Simulation summary

Compound, Case, Method, Remark, "Built-in voltage Vbi (top minus bottom electron barrier, D = 0) [V]"
slab of Pca2_1 Hf₀.₅Zr₀.₅O₂(111) in contact on both sides with the (111) surface of short-circuited platinum electrodes, "6 cation planes thick, ordered alloy, fcc Pt strained to fit the film, abrupt single-domain model, polarization counted from cubic fluorite, with 1/2 N added for each outermost cation at its top interface", PBEsol on r²SCAN+rVV10 geometries, "not checked against measurements; an electrode reconstructed; such voltages were far off in lab checks, mostly with the wrong sign", 0.09
ferroelectric Pca2_1 Hf₀.₅Zr₀.₅O₂(001) film sandwiched between W(110) electrodes under short-circuit conditions, "8 cation layers thick, ordered cation sublattice, bcc W matched to the film's in-plane cell, single-domain model with abrupt interfaces, polarization taken relative to cubic fluorite, Ru-substituted first electrode plane at the top interface", RPBE on r²SCAN+rVV10 geometries, "not checked against measurements; an electrode reconstructed; such voltages were far off in lab checks, mostly with the wrong sign", 0.34
a shorted capacitor of polar (Pca21) Hf0.5Zr0.5O2 (111) between Ru(0001) electrodes, "6 cation planes thick, ordered alloy, hcp Ru strained to fit the film, abrupt single-domain model, polarization counted from cubic fluorite, with V in place of all the outermost cations and 1/2 O added for each outermost cation at its top interface", LDA on r²SCAN+rVV10 geometries, "not checked against measurements; sensitive to spin; such voltages were far off in lab checks, mostly with the wrong sign", 0.32
slab of Pca2_1 Hf₀.₅Zr₀.₅O₂(111) in contact on both sides with the (111) surface of short-circuited iridium electrodes, "6 cation planes thick, ordered alloy, fcc Ir strained to fit the film, abrupt single-domain model, polarization counted from cubic fluorite, with 1/2 O added and 1/2 H added for each outermost cation at its top interface", r²SCAN+rVV10, "not checked against measurements; such voltages were far off in lab checks, mostly with the wrong sign", 0.43
zero-bias junction of FE Hf₀.₅Zr₀.₅O₂(001) (Pca2_1) with Ti-terminated TiN(111) on both sides, "8 cation planes thick, ordered alloy, rock-salt TiN strained to fit the film, abrupt single-domain model, polarization counted from cubic fluorite, with Al in place of the metal of the electrode's first plane at its top interface", r²SCAN+rVV10, "not checked against measurements; electrons in the film probably pin an interface's barrier; such voltages were far off in lab checks, mostly with the wrong sign", -0.16
a shorted capacitor of wurtzite Al0.67Sc0.33N (0001) between Mo(110) electrodes, "8 cation planes thick, ordered alloy with zigzag chains of the rarer cation, bcc Mo strained to fit the film, abrupt single-domain model, with Ru in place of the metal of the electrode's first plane at its top interface", RPBE on r²SCAN+rVV10 geometries, "not checked against measurements; an electrode reconstructed; such voltages were far off in lab checks, mostly with the wrong sign", 0.22
parallel-plate capacitor of wurtzite-type AlN(0001) with both Pt(111) plates grounded, "8 cation planes thick, fcc Pt strained to fit the film, abrupt single-domain model, with 1/3 N added for each outermost cation at its top interface", PBEsol on r²SCAN+rVV10 geometries, "not checked against measurements; an electrode reconstructed; such voltages were far off in lab checks, mostly with the wrong sign", -0.64
ferroelectric Pca2_1 Hf₀.₅Zr₀.₅O₂(001) film sandwiched between Mo(110) electrodes under short-circuit conditions, "8 cation layers thick, ordered cation sublattice, bcc Mo matched to the film's in-plane cell, single-domain model with abrupt interfaces, polarization taken relative to cubic fluorite, Ti-substituted first electrode plane at the top interface", PBEsol on r²SCAN+rVV10 geometries, "not checked against measurements; a band edge is near the Fermi level in r2SCAN+rVV10, so carriers may spill into the film; electrons in the film probably pin an interface's barrier; such voltages were far off in lab checks, mostly with the wrong sign", -0.79
a shorted capacitor of polar (Pca21) Hf0.5Zr0.5O2 (001) on Ti-ended TiN(111) and under Mo(110), "8 cation planes thick, ordered alloy, rock-salt TiN and bcc Mo strained to fit the film, abrupt single-domain model, polarization counted from cubic fluorite", TASK on r²SCAN+rVV10 geometries, "not checked against measurements; such voltages were far off in lab checks, mostly with the wrong sign", 1.01
wurtzite Al₀.₆₇Sc₀.₃₃N(0001) capacitor with Ru(0001) electrodes under short-circuit boundary conditions, "8 cation planes thick, ordered alloy with zigzag chains of the rarer cation, hcp Ru strained to fit the film, abrupt single-domain model, with 1 N added for each outermost cation at its top interface", TASK on r²SCAN+rVV10 geometries, "not checked against measurements; such voltages were far off in lab checks, mostly with the wrong sign", 0.78
zero-bias junction of FE Hf₀.₅Zr₀.₅O₂(001) (Pca2_1) with Ta-terminated TaN(111) on both sides, "8 cation planes thick, ordered alloy, rock-salt TaN strained to fit the film, abrupt single-domain model, polarization counted from cubic fluorite, with 1/2 O removed for each outermost cation at its top interface", r²SCAN+rVV10, "not checked against measurements; an electrode reconstructed; such voltages were far off in lab checks, mostly with the wrong sign", -0.47
Ag(001)/P4mm-PbZr₀.₅Ti₀.₅O₃(001)/Ag(001) junction in short circuit, "16 cation planes thick, ending in (Zr,Ti)O2 below and PbO above, ordered alloy, fcc Ag strained to fit the film, single domain", RPBE on r²SCAN+rVV10 geometries, "not checked against measurements; sensitive to the k-mesh; an interface reacted; a band edge may be pinned at the Fermi level; such voltages were far off in lab checks, mostly with the wrong sign", 0.29